First-principles data

We ran optB88-vdW//r²SCAN+rVV10 on the reaction HfCl4 → HfCl3* + Cl* at a full inhibitor layer of trimethoxy(phenyl)silane (bound by SiPh(OMe)3 → SiC9H13O3* + ½ H2; 1.3 per nm²) on bare W(110) slab (lateral cell area: 1.48 nm²) (remark: not checked against measurements) and found that its transition-state energy (relative to the separated reactants) is -1.06 eV, its activation barrier (from the adsorbed state) is 0.38 eV, its shift of the transition-state energy by the inhibitor (inhibited less uninhibited surface, each at its best site) is 1.38 eV and its reaction energy (from the separated reactants to the adsorbed products) is -2.26 eV.
We ran r²SCAN+rVV10 on the reaction Si-O + CH3OH → Si-OCH3 + H-O of one molecule with one Si-O bond in a-SiO$_{2}$ (for one 1.63 Å Si–O bond chosen for its low-energy transition state, attacked Si coordinated by 4 O, leaving O by 2 Si, Si–O–Si angle 125°) (remark: barely checked against measurements; a learned potential made the glass; probably about 0.2 eV too low, to judge by coupled cluster on molecules) and found that its transition-state energy (relative to the free gas and the empty glass) is 0.24 eV and its activation barrier (from the molecule's lowest state beside the bond) is 0.49 eV.
We ran RPBE//r²SCAN+rVV10 on the reaction HfCp(NMe2)3 → Hf(C5H5)(NMe2)2* + NMe2* (HfCp(NMe2)3 = (cyclopentadienyl)tris(dimethylamido)hafnium) on ruthenium (0001) with 100% of its fcc hollows filled by adsorbed H (lateral cell area: 1.01 nm²) (remark: r2SCAN+rVV10 missed its lab check on barriers; a lower path may exist; crowded by its periodic images) and found that its transition-state energy (relative to the separated reactants) is 3.71 eV.
We ran r²SCAN+rVV10 on the reaction Mo(CO)6 → Mo(CO)5* + CO at a full inhibitor layer of 1,2,4-triazole (bound by triazole + OH* → C2H2N3* + H2O; 2.7 per nm²), less one molecule per cell, on amorphous Al$_{2}$O$_{3}$ with 7.2 OH/nm² (lateral cell area: 1.11 nm²) (remark: not checked against measurements; one patch of a glass that a learned potential made; the slab has a lower form) and found that its transition-state energy (relative to the separated reactants) is 0.61 eV, its activation barrier (from the adsorbed state) is 1.27 eV, its reaction energy (from the separated reactants to the adsorbed products) is 0.03 eV and its reaction energy (from the separated reactants to the separated products) is 0.32 eV.
We ran r²SCAN+rVV10 on the reaction [C6H6N]* + Mo(NtBu)2(NMe2)2 → NMe2* + [C6H6N]Mo(NtBu)2(NMe2)* (Mo(NtBu)2(NMe2)2 = bis(tert-butylimido)bis(dimethylamido)molybdenum) at a full inhibitor layer of aniline (bound by aniline → C6H6N* + ½ H2; 2.6 per nm²), less one molecule per cell, on bare Mo(110) (1.54 nm² cell) (remark: not checked against measurements; an unconfirmed saddle) and found that its transition-state energy (relative to the separated reactants) is -0.93 eV and its activation barrier (from the adsorbed state) is 0.22 eV.
We ran HSE06-D3(BJ)//r²SCAN+rVV10 on the reaction HfCl4 → HfCl3* + Cl* at a full inhibitor layer of (dimethylamino)trimethylsilane (bound by SiMe3(NMe2) + H* → SiC3H9* + C2H7N; 2.5 per nm²) on amorphous HfO$_{2}$ with 6.7 OH/nm² (lateral cell area: 1.19 nm²) (remark: not checked against measurements; a higher saddle may lie on the way; from a constrained structure, not a true saddle; one patch of a glass that a learned potential made) and found that its transition-state energy (relative to the separated reactants) is -1.27 eV, its activation barrier (from the adsorbed state) is 0.23 eV and its shift of the transition-state energy by the inhibitor (inhibited less uninhibited surface, each at its best site) is 1.10 eV.
When the reaction FC6H4NH2 → C6H5FN* + H* (by N-H scission, opening one of the surface's Si-N bonds) on amorphous Si3N4 with 4.3 NH2 and 4.3 NH per nm² (1.16 nm² cell) is calculated with HSE06-D3(BJ)//r²SCAN+rVV10 (remark: r2SCAN+rVV10 missed its lab check on barriers; a lower path may exist; its edge-sharing tetrahedra may be unusually reactive; one patch of a glass that a learned potential made; the slab has a lower form), the transition-state energy (relative to the separated reactants) is 0.59 eV.
We ran r²SCAN+rVV10 on the reaction Ru(EtCp)2 → C14H17Ru* + H* (by C-H scission, on the surface's metal atoms; Ru(EtCp)2 = bis(ethylcyclopentadienyl)ruthenium) at a full inhibitor layer of dichlorodimethylsilane (bound by SiMe2Cl2 → SiC2H6Cl* + Cl*; 1.7 per nm²), less one molecule per cell, on bare (100) face of TiN (lateral cell area: 1.78 nm²) (remark: not checked against measurements; from a constrained structure, not a true saddle; its electronic state is in doubt; other bonds change too) and found that its transition-state energy (relative to the separated reactants) is -0.25 eV, its activation barrier (from the adsorbed state) is 1.14 eV and its shift of the transition-state energy by the inhibitor (inhibited less uninhibited surface, each at its best site) is -0.58 eV.
When the reaction C5H7O2* + H2O → Hacac + OH* at a full inhibitor layer of acetylacetone (enol) (bound by Hacac → C5H7O2* + ½ H2; 2.7 per nm²) on bare Cu(111) slab (lateral cell area: 1.48 nm²) is calculated with RPBE//r²SCAN+rVV10 (remark: r2SCAN+rVV10 missed its lab check on layers' densities and losses; from a constrained structure, not a true saddle), the transition-state energy (relative to the separated reactants) is 0.28 eV.